Relaxed structures from a DFT study of Sb on Al's site at the Al core of the 90° Shockley partial in AlSb (F-43m)

They can include metastable forms and reference structures, such as a clean host or a free molecule. Learned potentials proposed many of the starting structures, and made any amorphous part.

The defect in the dipole's cell (Al287Sb289), relaxed in r2SCAN:
576
Lattice="21.3824 -21.4636 0.0156 23.9224 21.4636 -0.0279 0 0 17.4789" pbc="T T T"
Sb 22.251 -18.336 0.028
Al 24.739 -17.424 0.031
Sb 17.072 -14.746 0.019
Sb 24.634 -14.749 0.017
Al 19.597 -13.851 0.022
Al 27.114 -13.801 0.014
Sb 11.96 -11.183 0.025
Sb 19.564 -11.168 0.017
Sb 27.092 -11.142 0.005
Al 22.089 -10.275 0.013
Sb 22.129 -7.596 0.014
Al 9.37 -6.695 0.026
Al 17.097 -6.698 0.008
Al 24.654 -6.694 0.007
Al 32.143 -6.745 0.012
Sb 32.202 -4.076 0.005
Sb 9.272 -4.004 0.034
Sb 17.231 -4.018 0.004
Sb 24.789 -4.016 0.005
Al 4.171 -3.13 0.029
Al 19.801 -3.124 0.009
Sb 20.176 -0.463 0.012
Al 22.709 0.465 0.004
Sb 23.041 3.131 0.005
Sb 38.595 3.081 0.017
Sb 8.283 3.152 0.001
Sb 15.665 3.26 0.022
Al 33.325 3.937 0.036
Al 25.586 4.035 0.002
Al 41.112 4.035 0.004
Al 18.159 4.099 0.01
Sb 33.333 6.645 0.01
Sb 25.697 6.712 0.003
Sb 18.208 6.751 0.002
Al 20.714 7.632 0
Al 28.239 7.589 0.007
Al 35.878 7.565 -0.001
Sb 20.726 10.297 0.001
Sb 28.269 10.274 0.003
Al 15.729 11.125 0.011
Al 23.235 11.19 -0.001
Al 30.803 11.16 0.009
Sb 15.701 13.774 0.035
Sb 23.188 13.863 -0.002
Sb 30.769 13.852 0.001
Al 18.189 14.688 -0.015
Al 25.699 14.754 -0.003
Sb 25.584 17.43 -0.005
Al 20.554 18.317 -0.012
Al 34.732 -3.289 0.141
Sb 3.815 -0.456 0.107
Al 1.262 0.46 0.053
Al 8.574 0.48 0.1
Al 15.123 0.673 0.318
Sb 35.284 -0.678 0.597
Al 12.784 0.705 1.453
Sb 13.335 -3.905 2.036
Sb 37.868 -0.658 1.969
Al 13.261 -6.618 2.127
Sb 31.337 -0.491 2.114
Al 26.519 0.458 2.137
Sb 11.958 3.19 2.093
Al 9.47 7.651 2.132
Sb 18.489 -18.323 2.21
Al 20.996 -17.419 2.213
Sb 20.872 -14.745 2.204
Sb 28.362 -14.709 2.179
Al 15.754 -13.894 2.204
Al 23.38 -13.848 2.201
Sb 15.751 -11.186 2.196
Sb 23.344 -11.174 2.194
Sb 30.829 -11.167 2.167
Al 18.29 -10.281 2.203
Al 25.851 -10.265 2.194
Al 33.349 -10.346 2.181
Al 10.696 -10.249 2.213
Sb 33.336 -7.705 2.183
Sb 18.335 -7.589 2.208
Sb 25.885 -7.595 2.189
Sb 10.708 -7.53 2.207
Al 20.879 -6.7 2.199
Al 28.399 -6.706 2.18
Sb 5.489 -4.007 2.22
Sb 21.019 -4.019 2.206
Sb 28.506 -4.034 2.178
Al 38.265 -3.297 2.181
Al 31.026 -3.165 2.191
Al 15.982 -3.07 2.167
Al 23.568 -3.108 2.189
Sb 23.938 -0.443 2.182
Al 19.051 0.456 2.224
Al 42.802 0.473 2.186
Sb 4.599 3.119 2.198
Sb 19.313 3.128 2.196
Sb 26.855 3.125 2.174
Al 37.186 3.885 2.19
Al 21.826 4.04 2.194
Al 29.444 3.974 2.185
Al 7.044 4.1 2.175
Al 14.405 4.177 2.164
Sb 37.139 6.61 2.181
Sb 21.932 6.715 2.189
Sb 29.517 6.672 2.182
Sb 14.466 6.809 2.189
Al 16.982 7.626 2.192
Al 24.452 7.615 2.189
Al 32.07 7.553 2.21
Sb 16.981 10.274 2.198
Sb 24.485 10.294 2.188
Sb 32.093 10.264 2.193
Al 19.477 11.177 2.19
Al 27.009 11.185 2.188
Sb 19.426 13.841 2.192
Sb 26.977 13.869 2.187
Al 21.92 14.746 2.185
Al 29.501 14.77 2.192
Sb 21.798 17.417 2.181
Al 24.285 18.328 2.178
Sb 23.946 21.002 2.187
Al 35.841 -6.876 2.261
Sb 35.816 -4.24 2.341
Al 8.009 -3.059 2.262
Sb 16.555 -0.449 2.261
Al 5.09 0.466 2.28
Sb 34.541 3.045 2.266
Sb 7.695 -0.381 2.444
Al 33.822 0.448 2.479
Sb 12.785 -0.418 3.95
Sb 14.509 -7.524 4.348
Al 12.153 -3.016 4.27
Sb 41.494 -0.458 4.305
Al 38.894 0.436 4.307
Sb 15.567 3.12 4.319
Al 10.732 4.142 4.294
Sb 10.727 6.789 4.296
Sb 22.249 -18.335 4.399
Al 24.741 -17.425 4.399
Sb 17.064 -14.761 4.386
Sb 24.626 -14.756 4.385
Al 19.59 -13.863 4.386
Al 27.12 -13.849 4.381
Sb 11.963 -11.191 4.39
Sb 19.564 -11.181 4.382
Sb 27.077 -11.187 4.375
Al 22.088 -10.284 4.379
Al 29.581 -10.308 4.359
Al 14.487 -10.239 4.371
Sb 29.578 -7.657 4.365
Sb 22.131 -7.606 4.377
Al 32.097 -6.856 4.367
Al 17.072 -6.662 4.389
Al 24.652 -6.696 4.372
Al 9.448 -6.562 4.396
Sb 32.112 -4.223 4.361
Sb 39.463 -4.085 4.417
Sb 17.173 -3.971 4.4
Sb 24.787 -4.023 4.368
Sb 9.48 -3.823 4.402
Al 4.136 -3.139 4.393
Al 19.767 -3.104 4.385
Al 27.314 -3.116 4.365
Sb 3.763 -0.467 4.395
Sb 27.655 -0.452 4.362
Al 15.286 0.437 4.415
Al 30.215 0.4 4.358
Al 1.228 0.459 4.389
Al 22.716 0.46 4.39
Sb 23.056 3.127 4.372
Sb 30.688 3.068 4.393
Sb 38.559 3.104 4.366
Sb 8.246 3.262 4.368
Al 18.073 4.023 4.369
Al 25.602 4.029 4.364
Al 41.096 4.018 4.358
Sb 33.328 6.639 4.417
Sb 18.179 6.694 4.376
Sb 25.713 6.712 4.365
Al 20.686 7.601 4.374
Al 28.256 7.599 4.365
Al 35.877 7.555 4.374
Al 13.223 7.656 4.368
Sb 13.214 10.295 4.367
Sb 20.71 10.273 4.377
Sb 28.296 10.293 4.365
Al 15.734 11.121 4.392
Al 23.218 11.177 4.373
Al 30.833 11.205 4.374
Sb 15.708 13.761 4.424
Sb 23.171 13.852 4.374
Sb 30.838 13.916 4.367
Al 18.177 14.714 4.386
Al 25.68 14.745 4.369
Sb 25.555 17.42 4.366
Al 20.533 18.337 4.359
Al 34.562 -3.29 4.497
Sb 20.153 -0.443 4.455
Al 33.303 3.931 4.465
Al 8.827 0.676 4.708
Sb 34.143 -0.676 4.844
Al 11.19 0.671 5.772
Sb 11.928 3.174 6.44
Sb 30.83 -11.177 6.539
Sb 13.314 -3.895 6.539
Sb 31.491 -0.647 6.464
Al 42.716 0.45 6.536
Al 26.458 0.471 6.547
Al 14.419 4.056 6.51
Sb 14.448 6.718 6.532
Al 9.478 7.636 6.494
Al 24.451 7.599 6.55
Al 27.007 11.167 6.55
Sb 26.968 13.848 6.547
Al 29.489 14.745 6.544
Al 24.276 18.34 6.549
Sb 23.921 21.014 6.543
Sb 18.453 -18.336 6.58
Al 20.968 -17.437 6.58
Sb 20.855 -14.759 6.575
Sb 28.363 -14.711 6.576
Al 23.367 -13.863 6.571
Al 15.795 -13.845 6.572
Sb 15.769 -11.151 6.554
Sb 23.33 -11.187 6.567
Al 10.697 -10.254 6.575
Al 18.306 -10.271 6.565
Al 25.837 -10.283 6.557
Al 33.341 -10.322 6.563
Sb 33.324 -7.684 6.57
Sb 18.347 -7.589 6.558
Sb 25.863 -7.614 6.559
Sb 10.708 -7.535 6.573
Al 35.828 -6.83 6.61
Al 20.888 -6.703 6.56
Al 28.376 -6.734 6.552
Al 13.254 -6.608 6.55
Sb 28.463 -4.07 6.555
Sb 5.466 -4.04 6.561
Sb 21.024 -4.027 6.554
Al 30.989 -3.266 6.554
Al 38.192 -3.172 6.589
Al 7.972 -3.075 6.561
Al 23.57 -3.117 6.554
Al 15.928 -3.04 6.603
Sb 7.375 -0.451 6.648
Sb 23.927 -0.454 6.563
Sb 37.928 -0.495 6.575
Al 4.889 0.454 6.607
Al 18.842 0.459 6.624
Sb 4.599 3.128 6.567
Sb 19.282 3.114 6.556
Sb 26.835 3.134 6.556
Sb 34.747 3.087 6.623
Al 21.811 4.02 6.551
Al 29.411 4.005 6.558
Al 37.279 4.009 6.586
Al 7.059 4.098 6.572
Sb 21.928 6.698 6.553
Sb 29.504 6.694 6.557
Sb 37.196 6.699 6.56
Al 16.954 7.598 6.559
Al 32.057 7.571 6.589
Sb 16.968 10.256 6.578
Sb 24.483 10.278 6.551
Sb 32.089 10.276 6.565
Al 19.465 11.17 6.562
Sb 19.419 13.837 6.573
Al 21.909 14.759 6.555
Sb 21.786 17.435 6.554
Sb 35.778 -4.192 6.655
Sb 16.225 -0.368 6.77
Al 35.461 0.486 6.78
Sb 11.147 -0.437 8.276
Al 11.792 -3.037 8.618
Al 30.288 0.401 8.646
Al 10.748 4.125 8.619
Al 27.107 -13.826 8.745
Sb 27.071 -11.172 8.745
Al 14.492 -10.268 8.745
Al 29.578 -10.305 8.722
Sb 29.574 -7.656 8.737
Sb 14.535 -7.565 8.716
Al 17.093 -6.697 8.746
Al 24.645 -6.699 8.746
Sb 17.227 -4.017 8.735
Sb 24.774 -4.023 8.746
Al 19.797 -3.126 8.744
Al 27.3 -3.109 8.736
Sb 34.186 -0.659 8.745
Sb 20.161 -0.464 8.743
Sb 27.69 -0.45 8.705
Al 22.696 0.461 8.729
Sb 8.312 3.13 8.72
Sb 23.039 3.126 8.739
Sb 30.698 3.071 8.72
Sb 15.648 3.268 8.73
Al 25.584 4.031 8.738
Al 41.089 4.026 8.748
Al 18.147 4.092 8.743
Sb 18.21 6.744 8.743
Sb 25.697 6.708 8.74
Sb 10.721 6.771 8.674
Al 13.228 7.623 8.709
Al 20.714 7.628 8.738
Al 28.239 7.587 8.744
Al 35.873 7.556 8.748
Sb 13.218 10.267 8.719
Sb 20.727 10.293 8.742
Sb 28.27 10.272 8.741
Al 23.234 11.191 8.735
Sb 30.772 13.849 8.737
Sb 23.186 13.865 8.733
Al 18.158 14.742 8.749
Al 25.696 14.756 8.731
Sb 25.58 17.432 8.726
Al 20.514 18.336 8.741
Sb 22.242 -18.342 8.764
Al 24.732 -17.434 8.758
Sb 17.066 -14.751 8.762
Sb 24.624 -14.762 8.755
Al 19.589 -13.854 8.762
Sb 11.958 -11.188 8.764
Sb 19.56 -11.171 8.756
Al 22.084 -10.279 8.752
Sb 22.122 -7.601 8.752
Al 32.085 -6.835 8.759
Al 9.369 -6.685 8.757
Sb 32.118 -4.206 8.757
Sb 39.429 -4.058 8.78
Sb 9.279 -4 8.755
Al 34.574 -3.259 8.828
Al 4.167 -3.129 8.754
Sb 3.789 -0.459 8.833
Sb 41.562 -0.458 8.755
Al 1.232 0.452 8.774
Al 8.668 0.451 8.771
Sb 38.578 3.077 8.764
Al 33.32 3.884 8.791
Sb 33.336 6.608 8.758
Al 15.72 11.15 8.757
Al 30.805 11.159 8.752
Sb 15.681 13.804 8.791
Al 38.988 0.391 8.867
Al 15.123 0.68 9.053
Al 12.724 0.705 10.074
Sb 13.324 -3.88 10.759
Sb 11.96 3.194 10.783
Al 9.468 7.656 10.845
Sb 18.484 -18.328 10.947
Al 20.987 -17.423 10.948
Sb 20.869 -14.749 10.942
Sb 28.366 -14.721 10.915
Al 15.75 -13.895 10.946
Al 23.375 -13.853 10.936
Sb 15.749 -11.187 10.935
Sb 23.338 -11.179 10.934
Sb 30.831 -11.165 10.904
Al 18.288 -10.283 10.942
Al 25.843 -10.273 10.932
Al 33.357 -10.349 10.922
Sb 33.344 -7.712 10.924
Sb 18.331 -7.592 10.946
Sb 25.871 -7.605 10.931
Sb 10.708 -7.529 10.939
Al 20.875 -6.704 10.939
Al 28.383 -6.721 10.921
Al 13.259 -6.606 10.87
Sb 28.479 -4.051 10.919
Sb 5.487 -4.006 10.949
Sb 21.009 -4.023 10.944
Al 30.992 -3.177 10.917
Al 15.983 -3.081 10.905
Al 23.555 -3.113 10.929
Sb 31.32 -0.508 10.903
Sb 37.57 -0.476 10.942
Sb 23.881 -0.445 10.929
Al 26.437 0.466 10.88
Al 42.807 0.464 10.911
Sb 4.603 3.119 10.93
Sb 19.31 3.121 10.927
Sb 26.842 3.127 10.918
Al 37.199 3.874 10.948
Al 21.824 4.034 10.928
Al 29.434 3.982 10.915
Al 7.053 4.085 10.861
Al 14.407 4.179 10.877
Sb 37.139 6.603 10.928
Sb 21.933 6.708 10.925
Sb 29.513 6.677 10.923
Sb 14.463 6.811 10.918
Al 16.98 7.629 10.926
Al 24.452 7.614 10.924
Sb 16.977 10.28 10.935
Sb 24.486 10.292 10.923
Sb 32.097 10.252 10.933
Al 19.474 11.182 10.924
Al 27.009 11.186 10.922
Sb 19.424 13.846 10.923
Sb 26.977 13.87 10.92
Al 21.918 14.75 10.919
Al 29.502 14.77 10.922
Sb 21.798 17.418 10.91
Al 24.284 18.326 10.908
Sb 23.95 20.998 10.917
Al 10.697 -10.251 10.951
Al 35.812 -6.758 10.986
Sb 35.784 -4.102 11.036
Al 8.012 -3.078 10.974
Al 38.218 -3.054 10.957
Sb 16.545 -0.456 10.998
Al 5.083 0.466 10.994
Al 19.051 0.45 10.966
Sb 34.574 2.972 11.007
Al 32.076 7.534 10.951
Sb 7.706 -0.393 11.108
Al 33.934 0.333 11.165
Sb 12.835 -0.47 12.608
Al 39.061 0.412 12.927
Al 10.733 4.18 12.94
Al 12.124 -3.073 13.016
Al 30.088 0.435 13.021
Sb 15.575 3.128 13.039
Sb 10.722 6.818 13.029
Sb 22.252 -18.334 13.132
Al 24.742 -17.423 13.129
Sb 17.076 -14.752 13.123
Sb 24.626 -14.755 13.122
Al 19.597 -13.856 13.125
Al 27.118 -13.851 13.109
Sb 11.959 -11.196 13.13
Sb 19.566 -11.177 13.121
Sb 27.076 -11.19 13.112
Al 22.089 -10.284 13.119
Al 29.58 -10.316 13.095
Al 14.484 -10.243 13.11
Sb 29.575 -7.668 13.103
Sb 22.128 -7.607 13.118
Sb 14.507 -7.524 13.086
Al 32.096 -6.882 13.102
Al 17.073 -6.669 13.13
Al 24.647 -6.7 13.114
Al 9.446 -6.584 13.131
Sb 32.093 -4.255 13.08
Sb 39.469 -4.062 13.102
Sb 17.174 -3.977 13.139
Sb 24.772 -4.027 13.112
Sb 9.46 -3.841 13.133
Al 4.142 -3.142 13.123
Al 19.768 -3.109 13.128
Al 27.297 -3.128 13.101
Sb 3.784 -0.468 13.121
Sb 27.574 -0.458 13.092
Sb 41.621 -0.454 13.092
Al 1.25 0.462 13.109
Al 22.697 0.464 13.144
Sb 23.049 3.129 13.113
Sb 30.675 3.072 13.124
Sb 38.596 3.084 13.111
Sb 8.248 3.306 13.111
Al 18.091 4.022 13.106
Al 25.593 4.036 13.101
Al 41.104 4.03 13.098
Sb 18.178 6.692 13.109
Sb 25.709 6.718 13.105
Al 35.875 7.547 13.112
Al 20.689 7.596 13.108
Al 28.251 7.606 13.1
Al 13.231 7.659 13.099
Sb 13.218 10.298 13.112
Sb 20.714 10.266 13.104
Sb 28.293 10.299 13.103
Al 15.73 11.153 13.116
Al 23.221 11.174 13.108
Al 30.832 11.202 13.107
Sb 15.7 13.802 13.127
Sb 23.177 13.848 13.103
Sb 30.832 13.914 13.102
Al 18.178 14.739 13.107
Al 25.685 14.743 13.103
Sb 25.562 17.418 13.097
Al 20.55 18.338 13.097
Sb 20.141 -0.447 13.204
Al 15.329 0.456 13.17
Al 33.32 3.875 13.189
Sb 33.333 6.6 13.157
Al 34.527 -3.304 13.255
Al 8.612 0.71 13.399
Sb 34.082 -0.681 13.746
Sb 11.169 0.687 14.58
Sb 31.435 -0.658 15.034
Sb 38.013 -0.482 15.192
Sb 11.922 3.362 15.174
Al 9.476 7.645 15.24
Sb 18.474 -18.329 15.317
Al 20.984 -17.428 15.32
Sb 20.865 -14.751 15.314
Sb 28.359 -14.693 15.315
Al 23.374 -13.856 15.311
Al 15.797 -13.849 15.305
Sb 15.77 -11.156 15.291
Sb 23.336 -11.182 15.307
Sb 30.836 -11.167 15.281
Al 10.696 -10.257 15.313
Al 18.307 -10.274 15.304
Al 25.843 -10.279 15.296
Al 33.348 -10.313 15.309
Sb 33.342 -7.67 15.311
Sb 18.349 -7.592 15.299
Sb 25.868 -7.612 15.298
Sb 10.705 -7.537 15.316
Al 35.851 -6.83 15.342
Al 20.889 -6.704 15.302
Al 28.384 -6.742 15.291
Al 13.255 -6.624 15.293
Sb 28.464 -4.08 15.289
Sb 5.459 -4.042 15.303
Sb 21.025 -4.029 15.299
Sb 13.325 -3.901 15.275
Al 30.986 -3.279 15.255
Al 38.244 -3.165 15.286
Al 7.976 -3.113 15.306
Al 23.569 -3.116 15.299
Al 15.945 -3.044 15.346
Sb 23.921 -0.451 15.313
Al 4.881 0.463 15.342
Al 26.446 0.481 15.291
Al 42.84 0.471 15.263
Sb 4.595 3.135 15.305
Sb 19.285 3.116 15.3
Sb 26.829 3.142 15.293
Al 21.813 4.024 15.294
Al 29.401 4.021 15.279
Al 37.302 3.998 15.304
Al 7.045 4.121 15.33
Al 14.51 4.052 15.265
Sb 14.436 6.715 15.274
Sb 21.927 6.702 15.294
Sb 29.5 6.706 15.293
Sb 37.197 6.69 15.296
Al 16.955 7.596 15.291
Al 24.45 7.602 15.291
Al 32.056 7.572 15.309
Sb 16.964 10.256 15.297
Sb 24.482 10.281 15.291
Sb 32.087 10.278 15.298
Al 19.47 11.155 15.288
Al 27.006 11.169 15.29
Sb 19.432 13.819 15.278
Sb 26.966 13.851 15.287
Al 21.922 14.747 15.289
Al 29.489 14.741 15.284
Sb 21.811 17.42 15.281
Al 24.298 18.333 15.287
Sb 24.007 21.014 15.29
Sb 35.825 -4.185 15.381
Sb 7.383 -0.473 15.414
Al 18.852 0.46 15.376
Sb 34.762 3.062 15.39
Sb 16.233 -0.371 15.521
Al 35.551 0.474 15.636
Sb 11.08 -0.471 17.229
Al 30.365 0.443 17.331
Al 11.813 -3.121 17.372
Sb 27.763 -0.45 17.399
Al 39.159 0.431 17.386
Sb 30.71 3.105 17.437
Sb 10.718 6.778 17.42
Al 14.497 -10.273 17.481
Al 29.604 -10.268 17.467
Sb 14.541 -7.574 17.455
Sb 29.627 -7.606 17.476
Sb 39.483 -4.119 17.454
Al 27.322 -3.11 17.47
Sb 41.677 -0.465 17.459
Al 10.719 4.132 17.455
Al 13.231 7.618 17.465
Sb 13.218 10.263 17.461
